Calculated properties

The point defect Ta$_{Sr}$ in cubic TiSrO$_3$ was studied in DFT-HSE06 (remark: a further charge may be stable), where its highest stable charge q equals 3 e and its lowest stable charge state q equals 0.00 e.
Within PBE0-D3(BJ), the gas-phase reaction Bi(nPr)3 → Bi(nPr)2 + nPr (remark: not checked against measurements) is found to have a bond dissociation enthalpy at 298 K of 196.5 kJ/mol and a reaction entropy at a temperature of 298 K and a pressure of 1 bar of 204 J/(mol K).
The point defect Cu$_{Ga}$ in alpha-GaN (at the chemical-potential limit giving the lowest formation energy, Δμ(Cu) = -0.05 eV, Δμ(Ga) = -0.27 eV (elemental references)) was studied in r²SCAN with HSE06 band edges (remark: not checked against measurements), where its defect formation energy at the valence band maximum (q = +1) equals 3.36 eV, its defect formation energy at the valence band maximum (q = 0) equals 4.06 eV, its defect formation energy at the valence band maximum (q = -1) equals 5.56 eV, its defect formation energy at the valence band maximum (q = -2) equals 8.36 eV and its ΔH$_f$ (E$_F$ = E$_{VBM}$ + E$_g$/2) equals 3.96 eV.
a shorted FeCAP made of (001)-oriented Pca21 Hf$_{0.5}$Zr$_{0.5}$O$_2$ and Mo(110) electrodes (8 cation planes thick, ordered alloy, bcc Mo strained to fit the film, abrupt single-domain model, polarization counted from cubic fluorite, polarized from bottom to top, with one O vacancy between cation planes 1 and 2 from the bottom, on a site that is fourfold in the bulk, one per 79 Å², neutral cell, planes counted from the interface that the polarization points away from) was studied in r²SCAN+rVV10 (remark: not checked against measurements; the defect is spread over several sites), where its out-of-plane polar cation–anion displacement in cation layer 2 equals 0.26 angstrom, its out-of-plane polar cation–anion displacement in cation layer 3 equals 0.29 angstrom, its out-of-plane polar cation–anion displacement in cation layer 4 equals 0.30 angstrom, its out-of-plane polar cation–anion displacement in cation layer 5 equals 0.30 angstrom, its out-of-plane polar cation–anion displacement in cation layer 6 equals 0.30 angstrom and its out-of-plane polar cation–anion displacement in cation layer 7 equals 0.30 angstrom.
gaseous Fe(CO)3(NCMe)⁻ (doublet, anion of: (acetonitrile)tricarbonyliron) was studied in ωB97X-D3(BJ), where its maximum C–Fe–N valence angle equals 117 °.
OH adsorbed on α-cristobalite SiO2(101) with 2.4 OSiMe3 and 2.4 OH per nm² (coverage 0.61 per nm², intact) was studied in r²SCAN+rVV10 (remark: one of several forms of this termination; at best metastable, as a reacted form is lower in r2SCAN+rVV10), where its net atoms-in-molecules (Bader) charge on the adsorbate equals -0.03 e, its vacuum level shift upon adsorption equals 0.05 eV and its absolute Hirshfeld spin moment of the adsorbate equals 0.94 μ_B.
the gas-phase abstraction Ru(PhEt)(chd) + CH3 → Ru(cyclo[C(CH2CH2)CHCHCHCHCH])(chd) + CH4 (PhEt: ethylbenzene, chd: 1,3-cyclohexadiene) was studied in ωB97X-D3(BJ), where its S(products) − S(reactants) at 298 K and 1 bar equals -4.2 J/(mol K) and its change in zero-point energy on reaction equals 0.7 kJ/mol.
hcp Zn (r2SCAN-relaxed structure) was studied in LAK + Boltzmann transport with a constant mean free path (remark: not checked against measurements), where its three-axis average of the transverse orbital MR at a field-mean free path product of 100 T nm equals 1.3 %, its three-axis average of the transverse orbital MR at a field-mean free path product of 1000 T nm equals 31 %, its orbital LMR at B × MFP = 100 T nm (mean of three axes) equals 0.30 % and its orbital LMR at B × MFP = 1000 T nm (mean of three axes) equals 10 %.
Within DFT-PBEsol, wurtzite AlN co-doped with Li (4.17% of cation sites) and Hf (8.33% of cation sites) (zero external stress, random alloy modelled by one Al$_{42}$Hf$_4$Li$_2$N$_{48}$ SQS) (remark: the same calculation in r2SCAN+rVV10 missed its lab check) is found to have a kt2 (electromechanical coupling) of 11.5 %.
The reaction HfCp(NMe2)3 → Hf(C5H5)(NMe2)2* + NMe2* (HfCp(NMe2)3 = (cyclopentadienyl)tris(dimethylamido)hafnium) at a full inhibitor layer of trimethylamine (bound by NMe3 → C3H8N* + ½ H2; 3.2 per nm²) on bare Ru(0001) (1.57 nm² cell) was studied in optB88-vdW//r²SCAN+rVV10 (remark: not checked against measurements; from a constrained structure, not a true saddle; the inhibitors move aside, over an unknown barrier), where its E$_{TS}$ relative to the separated reactants equals 1.69 eV, its activation energy from the adsorbed state equals 2.68 eV and its transition-state destabilization by the inhibitor (positive if raised), inhibited minus uninhibited surface at their respective best sites equals 3.40 eV.
Ge on Al's site in alpha-Al2O3 (R-3c) (charge -1, no free-carrier scattering, 1e20 defects/cm³, averaged over directions) was studied in HSE06 (partly with r²SCAN force constants) + T-matrix and Boltzmann transport (remark: the same calculation in r2SCAN missed its lab check on dopants that give free carriers), where its κ$_L$ (300 K, defect mass perturbation only) equals 32.4 W/(m K).
An N atom (bonded to 5 Ti at 2.03 to 2.22 Å; in the electrode's outer plane) in a stack of monoclinic HfO$_2$(010) sandwiched between TiN(001) electrodes with an excess of 3.7 O atoms/nm² was studied in r²SCAN ΔSCF (remark: atoms' shifts narrowly missed their lab check; one small model of the interface), where its N 1s core-level binding energy referenced to E$_F$ and calibrated against one experimental peak equals 396.52 eV and its N 1s chemical shift from the mean binding energy in the electrode interior equals -0.64 eV.
the reaction Mo((CH3)3CN)2(N(CH3)2)2* → Mo((CH3)3CN)2(N(CH3)2)* + N(CH3)2* on Mo/N-terminated β-Mo2N(001) was studied in optB88-vdW//rev-vdW-DF2 (remark: this method puts whole depositions too far uphill; the program warned about an electronic state), where its ΔE of reaction with adsorbates at infinite separation equals -0.10 eV.
The band of the Zn-O stretch of OH bonded to Zn (mixed with the torsion of OH bonded to Zn; 4 modes per cell) on hydroxylated (10$\bar{1}$0) facet of hexagonal wurtzite ZnO holding 3.0 H$_2$O molecules per nm² alongside 3.0 terminal and 3.0 bridging OH groups per nm² (A$_{cell}$ = 1.3 nm²) was studied in rev-vdW-DF2 (remark: not checked against measurements), where its infrared intensity I$_⊥$ (per cell, field perpendicular to the surface plane) equals 39 km/mol.
an isolated slab with 6 metal-atom layers built from bulk P42/nmc ZrO$_2$ in the (110) orientation (1 adsorbed HCl per face per 26 Å² surface unit cell, indices based on a 3.6 × 3.6 × 5.2 Å unit cell) was studied in r²SCAN+rVV10 (remark: not checked against measurements; the film left that phase as it relaxed, and what it became depends on the search), where its relative change in interlayer spacing from the bulk value for cation layers 1 and 2 (layer 1 at the surface, mean of the two faces) equals 4.7 %, its relative change in interlayer spacing from the bulk value for cation layers 2 and 3 (layer 1 at the surface, mean of the two faces) equals 4.5 % and its relative change in interlayer spacing from the bulk value for cation layers 3 and 4 (layer 1 at the surface, mean of the two faces) equals 4.6 %.
an O vacancy near the interface of amorphous HfO2 on amorphous Al2O3 (1.9 Å into the amorphous HfO2 from interface 1, total charge 0, reaction: the O vacancy + H2 → 2 H on its cations) was studied in HSE06 + transition-state theory with a kT/h prefactor (remark: one path at one site in one model; not checked against measurements), where its log10 k_−1 (k_−1 in s⁻¹, reverse step, ZPE-corrected) at 125 °C equals -4.3 and its log10 k_−1 (k_−1 in s⁻¹, reverse step, ZPE-corrected) at 400 °C equals 3.0.
H2 adsorbed on β-Si3N4(0001) with 6.0 OH and 6.0 NH per nm², carrying the product of O-H* + Ru(EtCp)2 → O-Ru(EtCp)* + EtCpH (slab cell with a surface area of 1.50 nm²) was studied in optB88-vdW//r²SCAN+rVV10 (remark: not checked against measurements; includes a rearrangement of the surface; the slab has a lower form), where its adsorption energy of the intact molecule, negative when bound equals -0.42 eV.
NH$_3$ on suspended monolayer hexagonal BN (associative (non-dissociative) adsorption at 0.74 nm⁻²) was studied in RPA+rSE@PBEsol//r²SCAN+rVV10 (remark: not checked against measurements), where its energy of adsorption, negative when adsorption is favorable equals -0.13 eV.
Within rev-vdW-DF2//r²SCAN+rVV10, the reaction H(g) → H(surface) on pristine bixbyite-type In$_2$O$_3$(111) after adsorption of 20.3 H/nm² (A = 1.78 nm² per surface cell) (remark: not checked against measurements; a rebuilt layer, which a real surface needn't reach; electrons probably enter the slab's conduction band, so it's sensitive to the cell and method) is found to have an average reaction energy from zero to this coverage of -2.48 eV.
W in place of one Ti atom in the top plane of the Ti(0001) surface was studied in rev-vdW-DF2 (remark: this method missed its lab check on pure metals; magnetic, but relaxed without spin; reference state: magnetic, but relaxed without spin), where its energy of segregation from the corresponding site 4.5 Å deep to this site (negative if favorable) equals 0.00 eV.
an isolated pair of neutral P and Xe atoms (lowest electronic state found, classical scattering by the repulsive part of the potential, by centre-of-mass energy) was studied in scalar-relativistic CCSD(T) (remark: not checked against measurements), where its diffusion cross-section Q⁽¹⁾ at E = 100 eV equals 4.74 Å², its diffusion cross-section Q⁽¹⁾ at E = 300 eV equals 2.72 Å² and its diffusion cross-section Q⁽¹⁾ at E = 1000 eV equals 1.34 Å².
A free-standing 1.04 nm thick (100) film of RuAl (Pm-3m) (7 atomic layers, both faces Al-terminated, with 5.6 F atoms/nm² adsorbed in an ordered layer on the top face) was studied in RPBE on rescaled r²SCAN geometries (remark: not checked against measurements), where its adsorption energy per F atom relative to ½ F$_2$ (negative = bound, no ZPE) equals -4.34 eV.
orthorhombic PtSi (r2SCAN-relaxed structure, b < a < c) was studied in DFT-PBEsol (remark: the lattice has imaginary phonons at 295 K in one or more functionals), where its average carrier speed at the Fermi level equals 7.62 ×10⁵ m/s.
the (401)[010] STGB in rutile SnO$_2$ was studied in DFT-r2SCAN (remark: a lower structure may exist), where its radius of the largest sphere that contains no nucleus equals 2.28 angstrom.
Within RPBE ΔSCF on r²SCAN+rVV10 geometries, a C atom (in C5H5Co; bonded to H, 2 C and Co; one of 5 alike) of reacted CoCp(CO)2 (split into C5H5Co (on Ir) and 2 × CO (on Ir)) on bare Ir(111) surface (at a coverage of 0.98/nm²) (remark: its lab check passed, but had no case like this; other products may be lower) is found to have a C 1s core-level binding energy relative to E$_F$ (calibrated against one experimental peak) of 284.06 eV.
gaseous Ru(PhEt)(C4H6) (name: (butadiene)(ethylbenzene)ruthenium) was studied in PBE0-D3(BJ)//ωB97X-D3(BJ) (remark: not checked against measurements; the ion is at best metastable), where its adiabatic electron affinity (EA_a) equals -0.54 eV and its E(neutral) − E(anion) at the anion's equilibrium geometry equals 0.29 eV.
Within PBE0-D3(BJ)//ωB97X-D3(BJ), the reaction RuCl3(NH2)(g) + e⁻ → RuCl2(NH2)⁺(g) + Cl(g) + 2e⁻ (remark: not checked against measurements) is found to have an E$_{th}$ (thermochemical, 0 K) of 11.14 eV.
Within r²SCAN+rVV10, As substituting for S in free-standing monolayer 1T-ZrS$_2$ (remark: a further charge may be stable) is found to have a lowest-energy charge state for a mid-gap Fermi level of -1 e.
the gas-phase reaction Hf(OtBu)4 → Hf(OtBu)3 + OtBu was studied in r²SCAN-D4//PBE0-D3(BJ) (remark: not checked against measurements), where its bond dissociation enthalpy at 298 K equals 475.2 kJ/mol.
Within LAK ΔSCF on r²SCAN geometries, an O atom (neighbours Ga at 1.88 Å (which has 4 O), Zn at 2.01 Å (4 O), Zn at 2.02 Å (4 O), Zn at 2.14 Å (4 O)) in amorphous InGaZnO4 of low density (5.24 g/cm³) (defect-free, quenched sample 8) (remark: not checked against measurements; a learned potential made the glass) is found to have an O 1s core-level shift (CLS) from the mean O binding energy in the pristine film of 0.29 eV.
Within rev-vdW-DF2//r²SCAN+rVV10, MeOH adsorbed on fluorinated rutile TiO2(110), with 5.2 terminal F and 5.2 bridging F per nm² (associative (non-dissociative) adsorption at 0.87 nm⁻²) (remark: not checked against measurements; depends on the slab's thickness; the surface is metastable, as it has a lower form) is found to have an energy of adsorption, negative when adsorption is favorable of -0.45 eV.
Within HSE06-D3(BJ)//r²SCAN+rVV10, a neutral N atom on Si's site in H-terminated 4H-SiC(0001) (lateral cell size 0.98 nm²) (remark: its k-points omit Γ, so the gap may be too wide) is found to have a calculated gap of the thin slab with its surface states (with N in the top atomic layer, without that site's H) of 2.94 eV, a highest occupied level of the slab (with N in the top atomic layer, without that site's H, relative to vacuum) of -5.87 eV and a lowest unoccupied level of the slab (with N in the top atomic layer, without that site's H, relative to vacuum) of -2.92 eV.